## Cs3Li2Br3Cl2 (I4/mmm, #139)
r²SCAN+rVV10 results
m_e* (∥ ab): 0.39 mₑ
effective electron mass in the c direction: 0.43 mₑ

## Tl3PS4 (Pnma, #62)
r²SCAN+rVV10 results
electron effective mass m_e* along the a direction: 0.86 mₑ
effective electron mass in the c direction: 1.6 mₑ
electron effective mass along [010]: 2.4 mₑ

## TlPuBr5 (C2/c, #15)
r²SCAN+rVV10 results
effective mass of electrons at an angle of 8° to the crystallographic c axis: 11 mₑ
electron effective mass along [010]: 23 mₑ

## Cs2KTlO3 (C2/m)
r²SCAN+rVV10 results
electron effective mass m_e* at 8° to [101]: 0.46 mₑ
electron effective mass along [010]: 0.51 mₑ
electron effective mass along [10−1]: 0.64 mₑ

## BaMnS2 (P4/nmm)
r²SCAN+rVV10 results
m_e* (∥ ab): 0.95 mₑ
effective electron mass in the c direction: 2.8 mₑ

## C11H18N8O3 (Pmn21, #31)
r²SCAN+rVV10 results
effective electron mass in the c direction: 14 mₑ
electron effective mass m_e* along the a direction: 14 mₑ

## Tl2TcI2Cl4 (C2/m, #12)
r²SCAN+rVV10 results
CB effective mass m_e* at 11° from the a* direction: 1.1 mₑ
effective mass of electrons at an angle of 11° to the crystallographic c axis: 2.6 mₑ
electron effective mass along [010]: 2.6 mₑ

## Na4CeNp3S8 (R-3m, #166)
r²SCAN results
m_e* (∥ ab): 0.48 mₑ
effective electron mass in the c direction: 0.80 mₑ

## ErCl3 (C2/m, #12)
r²SCAN+rVV10 results
electron effective mass along [010]: 0.98 mₑ
CB effective mass m_e* at 23° from the a* direction: 1.2 mₑ
effective mass of electrons at an angle of 23° to the crystallographic c axis: 1.9 mₑ

## Rb2TaSCl5 (I4mm)
r²SCAN+rVV10 results
m_e* (∥ ab): 1.2 mₑ

## TlV2S4 (Imm2, #44)
r²SCAN results
electron effective mass m_e* along the a direction: 1.8 mₑ
effective electron mass in the c direction: 2.3 mₑ
electron effective mass along [010]: 4.9 mₑ

## KCdGeAs2 (P-1, #2)
r²SCAN+rVV10 results
electron effective mass m_e* at 19° to [01−1]: 0.25 mₑ
electron effective mass m_e* at 14° to [111]: 0.47 mₑ
electron effective mass m_e* at 17° to [1−10]: 1.5 mₑ

## RbAg2ThCl8 (P-1)
r²SCAN+rVV10 results
effective mass of electrons at an angle of 2° to the crystallographic a axis: 0.81 mₑ
electron effective mass m_e* at 17° to [111]: 19 mₑ

## matlockite-type PbBrF
r²SCAN results
m_e* (∥ ab): 0.46 mₑ
effective electron mass in the c direction: 0.36 mₑ

## Mg3WN4 (Pmn21)
r²SCAN results
electron effective mass m_e* along the a direction: 2.7 mₑ
effective electron mass in the c direction: 3.8 mₑ
electron effective mass along [010]: 6.1 mₑ

## Li2CaNpTe4 (P2/m, #10)
r²SCAN+rVV10 results
electron effective mass along [10−1]: 1.4 mₑ
electron effective mass m_e* at 2° to [101]: 3.7 mₑ
electron effective mass along [010]: 19 mₑ

## Rb3Ca(AsO4)2 (C2/m, #12)
r²SCAN results
electron effective mass m_e* at 3° to [101]: 1.9 mₑ
electron effective mass along [010]: 16 mₑ
electron effective mass m_e* at 20° to [10−1]: 18 mₑ

## CdPdO3 (R-3)
r²SCAN results
m_e* (∥ ab): 2.0 mₑ
effective electron mass in the c direction: 1.3 mₑ

## C19H14O4 (P-1, #2)
r²SCAN+rVV10 results
electron effective mass m_e* at 6° to [1−10]: 8.2 mₑ
effective mass of electrons at an angle of 9° to the crystallographic c axis: 14 mₑ

## C15H17ClN2 (P-1, #2)
r²SCAN+rVV10 results
electron effective mass m_e* at 6° to [101]: 9.0 mₑ
m_e* at 10° from the (010) plane normal: 12 mₑ
electron effective mass m_e* at 18° to [10−1]: 22 mₑ

## RbMgPuTe3 (P21/m)
r²SCAN+rVV10 results
electron effective mass along [010]: 3.1 mₑ

## AlOF (Pmmn)
r²SCAN+rVV10 results
electron effective mass m_e* along the a direction: 0.45 mₑ
effective electron mass in the c direction: 0.49 mₑ
electron effective mass along [010]: 0.52 mₑ

## K5RhO4F2 (Amm2)
r²SCAN results
effective electron mass in the c direction: 6.8 mₑ
electron effective mass along [010]: 13 mₑ
electron effective mass m_e* along the a direction: 16 mₑ

## CaTh(BO3)2 (R-3, #148)
r²SCAN results
m_e* (∥ ab): 3.1 mₑ
effective electron mass in the c direction: 2.1 mₑ